Calculated properties

Crystal; Symmetry; Case; Functional; Remark; Result
beta-Ga2O3; C2/m; Mg on Ga's site next to Sn on Ga's site, in its lowest form at each charge; r2SCAN meta-GGA; not checked against measurements; "relaxation volume of the defect with charge 0 8.8 Å^3; slope of the defect formation energy versus biaxial strain in the (001) plane (tensile positive) for charge state 0 -140 meV/%; formation energy change per unit tensile strain under [100] uniaxial stress, defect charge 0 -31 meV/%"
4H-carborundum; -; vanadium-on-Si substitution complexed with a C-on-Si antisite, in its lowest form at each charge; r2SCAN meta-GGA; not checked against measurements; "relaxation volume of the defect with charge 0 -6.3 Å^3; slope of the defect formation energy versus biaxial strain in the (001) plane (tensile positive) for charge state 0 128 meV/%; strain derivative of the defect formation energy for uniaxial stress along [100] (tensile strain positive), charge state 0, minimum over defect orientations 20 meV/%; rate of change of the formation energy with uniaxial-stress tensile strain along [100], q = 0, highest value over orientations 68 meV/%"
wurtzite zinc monoxide; -; Cr-on-Zn substitution, in its lowest form at each charge; HSE06 hybrid DFT; not checked against measurements; "relaxation volume in charge state +2 with the Fermi level at the valence band maximum 5.6 Å^3; relaxation volume (charge state +2, electron reservoir at the CBM) 10.8 Å^3; dΔE_f/dε for (001) in-plane biaxial strain (positive in tension), q = +2, εF = 0 at the VBM -88 meV/%; dE_f/dε (uniaxial stress ∥ [100], tensile ε > 0, q = +2, EF = E_VBM) -25 meV/%"
wurtzite aluminium nitride; -; Zr–C complex (Zr_Al–C_N), in its lowest form at each charge; HSE06 hybrid DFT; not checked against measurements; "relaxation volume of the defect with charge 0 11.6 Å^3; slope of the defect formation energy versus biaxial strain in the (001) plane (tensile positive) for charge state 0 -327 meV/%; formation energy change per unit tensile strain under [100] uniaxial stress, defect charge 0 -116 meV/%"
PtAl2 (platinum dialuminide); Fm-3m; P trapped at a vacancy of Pt, P next to 8 Al; r2SCAN meta-GGA; rough, from a coarse k-mesh; defect relaxation volume -0.1 Å^3
monoclinic zirconium(IV) oxide; P2_1/c; Ge–Ge complex (Ge_Zr–Ge_Zr), in its lowest form at each charge; DD-r2SCAN; not checked against measurements; "relaxation volume in charge state +1 with the Fermi level at the valence band maximum -6.4 Å^3; relaxation volume (charge state +1, electron reservoir at the CBM) -6.1 Å^3"
corundum (aluminum(III) oxide); -; Hf–Ga complex (Hf_Al–Ga_Al), in its lowest form at each charge; r2SCAN meta-GGA; not checked against measurements; "relaxation volume in charge state +1 with the Fermi level at the valence band maximum 13.2 Å^3; relaxation volume (charge state +1, electron reservoir at the CBM) 21.2 Å^3; dΔE_f/dε for (001) in-plane biaxial strain (positive in tension), q = +1, εF = 0 at the VBM -287 meV/%; dE_f/dε (uniaxial stress ∥ [100], tensile ε > 0, q = +1, EF = E_VBM) -101 meV/%"
NbAl3 (niobium trialuminide); I4/mmm; S trapped at a vacancy of Nb, S next to 8 Al; r2SCAN meta-GGA; rough, from a coarse k-mesh; defect relaxation volume 6.4 Å^3
HfSiO4; I41/amd; interstitial Fe, in the lowest form on its migration path; HSE06 hybrid DFT; not checked against measurements; "relaxation volume in charge state +3 with the Fermi level at the valence band maximum 12.3 Å^3; relaxation volume (charge state +3, electron reservoir at the CBM) 24.1 Å^3"
wurtzite gallium mononitride; -; In–B complex (In_Ga–B_Ga), in its lowest form at each charge; HSE06 hybrid DFT; not checked against measurements; "relaxation volume in charge state +1 with the Fermi level at the valence band maximum 0.9 Å^3; relaxation volume (charge state +1, electron reservoir at the CBM) 7.0 Å^3; dΔE_f/dε for (001) in-plane biaxial strain (positive in tension), q = +1, εF = 0 at the VBM 75 meV/%; lowest slope of formation energy vs. tensile strain among defect orientations, uniaxial stress along [100], charge +1, Fermi level at the valence band maximum 10 meV/%; max ∂E_form/∂ε for [100] uniaxial stress, tension positive, maximum taken over orientations, charge state q = +1, εF = VBM 33 meV/%"
monoclinic HfO2; P21/c; Mg on Hf's site next to S on O's site, in its lowest form at each charge; HSE06 hybrid DFT; not checked against measurements; "relaxation volume in charge state +2 with the Fermi level at the valence band maximum 7.4 Å^3; relaxation volume (charge state +2, electron reservoir at the CBM) 7.5 Å^3; dΔE_f/dε for (001) in-plane biaxial strain (positive in tension), q = +2, εF = 0 at the VBM -142 meV/%; dE_f/dε (uniaxial stress ∥ [100], tensile ε > 0, q = +2, EF = E_VBM) -16 meV/%"
diamond-cubic Ge; Fd-3m; Rh on Ge's site, in its lowest form at each charge; DD-r2SCAN; -; "relaxation volume of the defect with charge 0 -3.7 Å^3; min. slope of formation energy vs. (001) biaxial tensile strain across orientational variants of the defect, charge 0 -13 meV/%; max. slope of formation energy vs. (001) biaxial tensile strain across orientational variants of the defect, charge 0 40 meV/%; strain derivative of the defect formation energy for uniaxial stress along [110] (tensile strain positive), charge state 0, minimum over defect orientations -50 meV/%; rate of change of the formation energy with uniaxial-stress tensile strain along [110], q = 0, highest value over orientations 37 meV/%"
zinc-blende GaAs; F-43m; O on As's site next to Sn on Ga's site, in its lowest form at each charge; HSE06 hybrid DFT; -; "relaxation volume of the defect with charge 0 -11.5 Å^3; slope of the defect formation energy versus biaxial strain in the (001) plane (tensile positive) for charge state 0 60 meV/%; strain derivative of the defect formation energy for uniaxial stress along [110] (tensile strain positive), charge state 0, minimum over defect orientations -23 meV/%; rate of change of the formation energy with uniaxial-stress tensile strain along [110], q = 0, highest value over orientations 81 meV/%"
β-trisilicon tetranitride; -; Mg–Al complex (Mg_Si–Al_Si), in its lowest form at each charge; r2SCAN meta-GGA; "the pair may not be bound; not checked against measurements"; "relaxation volume in charge state -2 with the Fermi level at the valence band maximum 14.8 Å^3; relaxation volume (charge state -2, electron reservoir at the CBM) 10.1 Å^3"
cubic boron monoarsenide; -; vanadium-on-B substitution, in its lowest form at each charge; r2SCAN meta-GGA; not checked against measurements; "relaxation volume in charge state -1 with the Fermi level at the valence band maximum 11.7 Å^3; relaxation volume (charge state -1, electron reservoir at the CBM) 12.9 Å^3; dΔE_f/dε for (001) in-plane biaxial strain (positive in tension), q = -1, εF = 0 at the VBM -159 meV/%; lowest slope of formation energy vs. tensile strain among defect orientations, uniaxial stress along [110], charge -1, Fermi level at the valence band maximum -83 meV/%; max ∂E_form/∂ε for [110] uniaxial stress, tension positive, maximum taken over orientations, charge state q = -1, εF = VBM -73 meV/%"
c-boron nitride; -; S–C complex (S_N–C_N), in its lowest form at each charge; HSE06 hybrid DFT; not checked against measurements; "relaxation volume in charge state +1 with the Fermi level at the valence band maximum 10.9 Å^3; relaxation volume (charge state +1, electron reservoir at the CBM) 11.4 Å^3; minimum dE_f/dε over defect orientations for biaxial tensile strain in the (001) plane, q = +1, EF at the VBM -456 meV/%; upper bound over defect orientations of the formation energy change per unit tensile biaxial strain in the (001) plane, charge +1, Fermi level at VBM -368 meV/%; lowest slope of formation energy vs. tensile strain among defect orientations, uniaxial stress along [110], charge +1, Fermi level at the valence band maximum -232 meV/%; max ∂E_form/∂ε for [110] uniaxial stress, tension positive, maximum taken over orientations, charge state q = +1, εF = VBM -139 meV/%"
ordered Hf0.5Zr0.5O2; Pc; Y–Sc complex (Y_Zr–Sc_Hf), an ordered alloy, in its lowest form at each charge; r2SCAN meta-GGA; not checked against measurements; "relaxation volume of the defect with charge 0 10.9 Å^3; slope of the defect formation energy versus biaxial strain in the (001) plane (tensile positive) for charge state 0 -135 meV/%; formation energy change per unit tensile strain under [100] uniaxial stress, defect charge 0 3 meV/%"
diamond cubic Si; Fd-3m; Au on Si's site next to interstitial Li, in its lowest form at each charge; r2SCAN meta-GGA; the spin is unsure; "relaxation volume in charge state +1 with the Fermi level at the valence band maximum 9.6 Å^3; relaxation volume (charge state +1, electron reservoir at the CBM) 6.8 Å^3; dΔE_f/dε for (001) in-plane biaxial strain (positive in tension), q = +1, εF = 0 at the VBM -74 meV/%; lowest slope of formation energy vs. tensile strain among defect orientations, uniaxial stress along [110], charge +1, Fermi level at the valence band maximum -36 meV/%; max ∂E_form/∂ε for [110] uniaxial stress, tension positive, maximum taken over orientations, charge state q = +1, εF = VBM -33 meV/%"
argutite (germanium(IV) oxide); -; interstitial Pd, in the lowest form on its migration path; GGA-PBEsol; "a rival form or path lies close; not checked against measurements"; relaxation volume of the defect with charge 0 20.4 Å^3
C (carbon); Fd-3m; Mg–Ge complex (Mg_C–Ge_C), in its lowest form at each charge; r2SCAN meta-GGA; -; "relaxation volume in charge state -1 with the Fermi level at the valence band maximum 19.4 Å^3; relaxation volume (charge state -1, electron reservoir at the CBM) 18.6 Å^3; minimum dE_f/dε over defect orientations for biaxial tensile strain in the (001) plane, q = -1, EF at the VBM -1014 meV/%; upper bound over defect orientations of the formation energy change per unit tensile biaxial strain in the (001) plane, charge -1, Fermi level at VBM -891 meV/%; lowest slope of formation energy vs. tensile strain among defect orientations, uniaxial stress along [110], charge -1, Fermi level at the valence band maximum -564 meV/%; max ∂E_form/∂ε for [110] uniaxial stress, tension positive, maximum taken over orientations, charge state q = -1, εF = VBM -316 meV/%"
anatase titanium(IV) oxide; I4_1/amd; interstitial Ru, in the lowest form on its migration path; HSE06 hybrid DFT; "a rival form or path lies close; not checked against measurements"; "relaxation volume in charge state +4 with the Fermi level at the valence band maximum 17.6 Å^3; relaxation volume (charge state +4, electron reservoir at the CBM) 16.8 Å^3"
Al8Mo3; C2/m; interstitial C next to a vacancy of Al, vacancy on the 4i Al site whose nearest neighbor is Al at 2.68 Å, cell with β = 101°; r2SCAN meta-GGA; it's magnetic in only some functionals; "relaxation volume in a 220-site supercell 3.0 Å^3; distance from the point-defect atom to the closest molybdenum atom 1.95 angstrom; C defect to vacant-site-center distance 1.88 angstrom"